We ran r2SCAN+rVV10 on rescaled r2SCAN geometries on boron trapped by the phosphorus vacancy in MoP (P-6m2) (B adjacent to 6 Mo) (remark: not checked against measurements) and found that its binding energy Eb between the vacancy and the B interstitial (zero-point vibrations omitted, positive if binding is favourable) is 4.50 eV and its Eb(B–vacancy) for interstitial B (positive = bound, incl. r²SCAN ZPE) is 4.51 eV.